First-principles data

When SrScSb in P4/nmm is calculated with WC, the DOS within ~0.2 eV of EF is 1.284 states/eV per atom.

When Ti2Fe (110) in I4/mmm (d_slab = 6.3 Å) is calculated with HSE12, the DOS within ~0.2 eV of EF is 0.490 states/eV per atom.

We ran HSE06 on a (110) film of TaNiGa (thickness ≈ 12 Å, Al substituted for the outermost Ga) and found that its DOS within ~0.2 eV of EF is 0.387 states/eV per atom.

When the (100) surface of Y3Sn7 in Cmmm (8.7 Å film) is calculated with MS0, the DOS within ~0.2 eV of EF is 0.360 states/eV per atom.

We ran r²SCAN+rVV10 on Co2Pt7 in Fmmm and found that its DOS within ~0.2 eV of EF is 0.788 states/eV per atom, its spin polarization near EF is -27.47 % and its largest local spin magnetic moment μ_spin is 2.310 Bohr magnetons.

We ran r2SCAN on ScGe3 in Cmcm and found that its DOS within ~0.2 eV of EF is 0.320 states/eV per atom.

We ran r2SCAN on Ba8La in I4/mmm and found that its DOS within ~0.2 eV of EF is 1.676 states/eV per atom.

We ran HLE17 on Mn2FeAl3 in P4/mmm and found that its DOS within ~0.2 eV of EF is 0.728 states/eV per atom, its spin polarization near EF is -57.64 % and its largest local spin magnetic moment μ_spin is 3.303 Bohr magnetons.